Computed values

Formula, Space group, Method, Remark, ΔEf [eV atom⁻¹]
YCuAl5, P4/mmm, vdW-DF-cx, doubtful: it includes the strain energy of another functional's geometry, -0.29
CaMnS2O8, C2/m, LAK, doubtful: it includes the strain energy of another functional's geometry, -2.16